Calculated properties

## filled skutterudite EuRu4P12
DFT-LDA results
max. atomic spin moment ms: 6.564 μB

## Al4Se3S (P3m1), Cd substituting for Al (site 3 of 4), 1 in 16
PBE+D3 results
max. atomic spin moment ms: 0.125 μB